am-InGaZnO4, Ga atom (bonded to 5 O; 3.35 Å from the defect) at an O vacancy (charge +2; the missing O was bonded to 2 In and 2 Zn; nearest metals Zn at 2.1 Å, In at 2.3 Å, In at 2.4 Å, Zn at 2.6 Å and Ga at 3.2 Å); DFT (r2SCAN) (remark: not checked against measurements; a learned potential made the glass; without the cell's charged background, about 0.2 eV higher per unit of positive charge; with the core hole its sign may differ); initial-state Ga 1s core-level binding energy shift relative to the Ga average in the defect-free film 0.24 eV; initial-state ΔBE(Ga 1s) vs. the same atom without the defect 0.19 eV